Simulation summary

InGaZnO$_4$ quenched into the amorphous state at 3 K ps⁻¹, O atom (neighbours Ga at 1.78 Å (which has 4 O), Zn at 1.98 Å (4 O), In at 2.08 Å (6 O); 3.25 Å from the defect) at an O vacancy holding one H (charge -1; as H on metal; the missing O was bonded to 2 Ga and 2 Zn; nearest metals Zn at 1.3 Å, Zn at 1.6 Å, Ga at 2.3 Å, In at 2.8 Å and Ga at 3.2 Å); LAK on r²SCAN geometries (remark: such values missed their lab check; a learned potential made the glass; it may ionize in a larger cell; metals trap two of the electrons, and in HSE06 such forms are almost never as stable as charge +1); ¹⁷O quadrupole coupling C_Q (eQV_zz/h) 4.42 MHz; asymmetry parameter η of the electric field gradient tensor 0.51